DFT results

| crystal | space group | system | theory | remark | result | experiment |
|---|---|---|---|---|---|---|
| tetragonal titanium trialuminide | I4/mmm | (118) surface | r²SCAN | - | surface energy γ 1.55 J/m2 | - |
| rutile nickel fluoride | - | - | r2SCAN+U | - | calculated density 4.81 g/cm^3; energy relative to competing phases -665 meV per atom | density 4.72 g/cm³ (pycnometry in benzene) |
| tetragonal Ti6CN2 | P4_2/mnm | - | r²SCAN | - | heat of formation -1.23 eV per atom | - |
| orthorhombic CrTiO4 | Cmmm | - | r²SCAN | - | cell volume per atom 10.0 Å3/atom | - |
| tetragonal TcNi | P4/mmm | - | r²SCAN | - | cell volume per atom 12.3 Å3/atom | - |
| cubic cesium tetrathioarsenate | I-43m | (100) surface | r²SCAN | perhaps lowered by a distortion | surface energy γ 0.22 J/m2 | - |
| BeB12C2 | R-3m | no spin | r²SCAN | - | rigidity modulus 167 GPa; Young's modulus of elasticity 402 GPa | - |
| monoclinic Be2Sn2As3P | C2 | - | the RPA on the bulk modulus (on r2SCAN's orbitals) | - | bulk modulus in the random-phase approximation 73.6 GPa | - |
| CuRuO4 | Cmmm | - | r²SCAN | - | cell volume per atom 10.1 Å3/atom | - |
| tetragonal CaTiN2 | I4_1/amd | - | r²SCAN | - | calculated E_gap 0.00 eV | - |
| Ba2ZnWO6 | Fm-3m | - | HSE06 | - | calculated minimum direct band gap 4.56 eV; calculated electronic band gap Eg with SOC included 4.46 eV | - |
| cubic MnFeCo2 | Fm-3m | - | r²SCAN | - | magnetic polarization (J = μ_0M) from r2SCAN 2.31 T | - |
| monoclinic Li3FeAl2O6 | C2/m | - | r2SCAN+U | - | largest atom-resolved magnetic moment 3.99 μ_B; magnetization 0.00 T; ferromagnetic stabilization energy relative to the lowest competing magnetic order -1 meV per magnetic atom | - |
| hexagonal MgZr5In3 | P6_3/mcm | - | r²SCAN | - | calculated density 6.86 g/cm^3; energy relative to competing phases 8 meV per atom; energy of cohesion 4.48 eV per atom; Fermi-level density of states 0.74 per eV per atom | - |
| tetragonal Ti4NiBi2 | I4/mcm | - | r2SCAN+DMFT at 600 K with a fixed double counting, paramagnetic | - | charge gap of the paramagnetic DMFT solution 0.0 eV; DMFT mass enhancement 1.34; γ_DMFT per f.u. 23.4 mJ/(mol K²); largest DMFT instantaneous on-site magnetic moment (z component) 1.64 μ_B; DMFT long-time local moment along one axis in the paramagnetic state, maximum over sites 0.26 μ_B | - |
| orthorhombic calcium orthostannate | Pbam | - | r²SCAN | - | calculated density 4.79 g/cm^3; energy of cohesion 5.42 eV per atom | - |
| orthorhombic V3CP | Cmcm | temperature: 300 | r²SCAN | - | proportion of heat-carrying phonon scattering due to four-phonon interactions in an r2SCAN BTE calculation at 300 K 3.1 %; Λ at κ_cum/κL = 0.5 (r2SCAN phonon BTE, 300 K) 34.9 nm | - |
| monoclinic Ca6Co3FeO12 | C2 | - | r2SCAN+U | - | calculated minimum direct band gap 1.49 eV | - |
| Ba2(BO3)Br | P-3m1 | - | r²SCAN | - | calculated density 4.68 g/cm^3; energy relative to competing phases -18 meV per atom; energy of cohesion 5.84 eV per atom | - |
| ZrSi2-type hafnium disilicide | - | - | derived from r2SCAN and from the RPA on formation and cohesion (on r2SCAN's orbitals) | - | absolute deviation of the functional's formation energy E_f from the RPA value 0.082 eV per atom | - |
| rhombohedral AgAu | R-3m | (0001) surface | r²SCAN | - | surface energy γ 0.94 J/m2 | - |
| cubic Cs2AgAlF6 | Fm-3m | - | G0W0@HSE06 | - | minimum direct G0W0 band gap (HSE06 starting point) 8.08 eV; Eg^dir − Eg (HSE06+G0W0) 0.03 eV | - |
| stannite Cu2ZnSiTe4 | - | - | the RPA on the bulk modulus (on r2SCAN's orbitals) | - | bulk modulus in the random-phase approximation 55.4 GPa | - |
| LiAlTiO4 | P4322 | - | r²SCAN | - | bulk elastic modulus 154 GPa | - |